First-principles data

Within scalar-relativistic r2SCAN, an isolated pair of neutral Sc and Ga atoms (lowest electronic state found, classical scattering by the repulsive part of the potential, Ga striking Sc at rest, by laboratory energy) (remark: not checked against measurements) is found to have a Sn at 255 eV of 442 eV Å², a Sn at 765 eV of 774 eV Å², a Sn at 2551 eV of 1300 eV Å² and a Sn at 7653 eV of 1990 eV Å².
Within scalar-relativistic r2SCAN, an isolated neutral Si–Ga atom pair (lowest electronic state obtained, classical binary collision, repulsive part of the potential only, silicon on gallium at rest, incident energy in the lab frame) (remark: not checked against measurements) is found to have a Sn at 140 eV of 176 eV Å², a Sn at 421 eV of 310 eV Å², a Sn at 1403 eV of 528 eV Å² and a Sn at 4208 eV of 734 eV Å².
Within scalar-relativistic r2SCAN, an isolated neutral Sc–W atom pair (lowest electronic state obtained, classical binary collision, repulsive part of the potential only, tungsten on scandium at rest, incident energy in the lab frame) (remark: not checked against measurements) is found to have a Sn at 509 eV of 650 eV Å², a Sn at 1527 eV of 1260 eV Å², a Sn at 5089 eV of 2360 eV Å² and a Sn at 15268 eV of 3760 eV Å².
Within scalar-relativistic r2SCAN, an isolated neutral C–Ne atom pair (lowest electronic state obtained, classical binary collision, repulsive part of the potential only, carbon on neon at rest, incident energy in the lab frame) (remark: not checked against measurements) is found to have a Sn at 160 eV of 100 eV Å², a Sn at 479 eV of 161 eV Å², a Sn at 1595 eV of 215 eV Å² and a Sn at 4786 eV of 214 eV Å².
Within scalar-relativistic r2SCAN, an isolated neutral F–Tc atom pair (lowest electronic state obtained, classical binary collision, repulsive part of the potential only, technetium on fluorine at rest, incident energy in the lab frame) (remark: not checked against measurements) is found to have a Sn at 615 eV of 447 eV Å², a Sn at 1846 eV of 819 eV Å², a Sn at 6153 eV of 1430 eV Å² and a Sn at 18460 eV of 1980 eV Å².
Within scalar-relativistic r2SCAN, an isolated pair of neutral Ga and Pb atoms (lowest electronic state found, classical scattering by the repulsive part of the potential, Ga striking Pb at rest, by laboratory energy) (remark: not checked against measurements) is found to have a Sn at 134 eV of 244 eV Å², a Sn at 401 eV of 478 eV Å², a Sn at 1337 eV of 906 eV Å² and a Sn at 4010 eV of 1500 eV Å².
an isolated neutral H–Ti atom pair (lowest electronic state obtained, classical binary collision, repulsive part of the potential only, hydrogen on titanium at rest, incident energy in the lab frame) was studied in scalar-relativistic r2SCAN (remark: not checked against measurements), where its Sn at 102 eV equals 3.30 eV Å², its Sn at 306 eV equals 4.39 eV Å², its Sn at 1021 eV equals 4.54 eV Å² and its Sn at 3063 eV equals 3.65 eV Å².
Within scalar-relativistic r2SCAN, an isolated neutral N–Ni atom pair (lowest electronic state obtained, classical binary collision, repulsive part of the potential only, nickel on nitrogen at rest, incident energy in the lab frame) (remark: not checked against measurements) is found to have a Sn at 519 eV of 304 eV Å², a Sn at 1557 eV of 537 eV Å², a Sn at 5190 eV of 899 eV Å² and a Sn at 15571 eV of 1150 eV Å².
Within scalar-relativistic r2SCAN, an isolated pair of neutral Li and Rh atoms (lowest electronic state found, classical scattering by the repulsive part of the potential, Rh striking Li at rest, by laboratory energy) (remark: not checked against measurements) is found to have a Sn at 1583 eV of 349 eV Å², a Sn at 4748 eV of 563 eV Å², a Sn at 15828 eV of 833 eV Å² and a Sn at 47484 eV of 986 eV Å².
Within scalar-relativistic r2SCAN, an isolated pair of neutral Na and Ar atoms (lowest electronic state found, classical scattering by the repulsive part of the potential, Ar striking Na at rest, by laboratory energy) (remark: not checked against measurements) is found to have a Sn at 274 eV of 362 eV Å², a Sn at 821 eV of 553 eV Å², a Sn at 2738 eV of 850 eV Å² and a Sn at 8213 eV of 1020 eV Å².
an isolated pair of neutral Na and Ba atoms (lowest electronic state found, classical scattering by the repulsive part of the potential, Na striking Ba at rest, by laboratory energy) was studied in scalar-relativistic r2SCAN (remark: not checked against measurements), where its Sn at 117 eV equals 114 eV Å², its Sn at 350 eV equals 194 eV Å², its Sn at 1167 eV equals 324 eV Å² and its Sn at 3502 eV equals 455 eV Å².
an isolated pair of neutral Ar and Cd atoms (lowest electronic state found, classical scattering by the repulsive part of the potential, Cd striking Ar at rest, by laboratory energy) was studied in scalar-relativistic r2SCAN (remark: not checked against measurements; the basis may hold a barely bound electron too tightly), where its Sn at 11442 eV equals 2910 eV Å².
Within scalar-relativistic r2SCAN, an isolated neutral F–Pt atom pair (lowest electronic state obtained, classical binary collision, repulsive part of the potential only, platinum on fluorine at rest, incident energy in the lab frame) (remark: not checked against measurements) is found to have a Sn at 1127 eV of 564 eV Å², a Sn at 3381 eV of 1050 eV Å², a Sn at 11268 eV of 1850 eV Å² and a Sn at 33805 eV of 2750 eV Å².
an isolated pair of neutral Na and Mg atoms (lowest electronic state found, classical scattering by the repulsive part of the potential, Mg striking Na at rest, by laboratory energy) was studied in scalar-relativistic r2SCAN (remark: not checked against measurements), where its Sn at 206 eV equals 237 eV Å², its Sn at 617 eV equals 388 eV Å², its Sn at 2057 eV equals 512 eV Å² and its Sn at 6172 eV equals 613 eV Å².
an isolated neutral Ni–Lu atom pair (lowest electronic state obtained, classical binary collision, repulsive part of the potential only, lutetium on nickel at rest, incident energy in the lab frame) was studied in scalar-relativistic r2SCAN (remark: not checked against measurements), where its Sn at 398 eV equals 585 eV Å², its Sn at 1194 eV equals 1160 eV Å², its Sn at 3981 eV equals 2290 eV Å² and its Sn at 11943 eV equals 3860 eV Å².
an isolated neutral As–Ir atom pair (lowest electronic state obtained, classical binary collision, repulsive part of the potential only, arsenic on iridium at rest, incident energy in the lab frame) was studied in scalar-relativistic r2SCAN (remark: not checked against measurements), where its Sn at 139 eV equals 261 eV Å², its Sn at 417 eV equals 518 eV Å², its Sn at 1390 eV equals 979 eV Å² and its Sn at 4169 eV equals 1640 eV Å².